DFT results

[rev-vdW-DF2] bare tetragonal SrTiO3(001), SrO-ended, ordered monolayer of the phosphonic acid C4H11O3P (R-PO(OH)2 → RPO3H* + H*, R = butyl, H* on a surface anion), areal density 4.95 nm⁻², 3-molecule supercell: number of gauche bonds in the tails = 0 per cell, mean number of bonds to the surface = 3 per molecule, mean bond length from the molecule's O to the surface's Sr = 2.63 Å
[rev-vdW-DF2] bare Cu(110) surface, ordered monolayer of the thiol C10H5F17S (R-SH → RS* + ½ H2, R = 1H,1H,2H,2H-perfluorodecyl), areal density 2.79 nm⁻², 1-molecule supercell (remark: without the metal adatoms that real thiolates bind): number of gauche bonds in the tails = 0 per cell, mean number of bonds to the surface = 2 per molecule, mean bond length from the molecule's S to the surface's Cu = 2.25 Å
[rev-vdW-DF2] clean NiAl(110) surface, ordered monolayer of the amine C4H11N (R-NH2 → RNH2*, R = butyl), areal density 3.46 nm⁻², 2-molecule supercell: number of gauche bonds in the tails = 0 per cell, mean number of bonds to the surface = 1 per molecule, mean bond length from the molecule's N to the surface's Al = 2.13 Å
[rev-vdW-DF2] bare Pt(111), ordered monolayer of the carboxylic acid C11H5F17O2 (R-COOH → RCOO* + ½ H2, R = 1H,1H,2H,2H-perfluorodecyl), 3.75 molecules per nm², 1 per cell: number of gauche bonds in the tails = 0 per cell, mean number of bonds to the surface = 2 per molecule, mean bond length from the molecule's O to the surface's Pt = 2.12 Å